Calculated properties

When Cu15Sb4BTe20 (P-4, #81) is calculated with r2SCAN meta-GGA, the volume is 27.0 Å³ per atom.

When Na2MgSiTe4 (I-4, #82) is calculated with r²SCAN+rVV10, the volume is 33.3 Å³ per atom.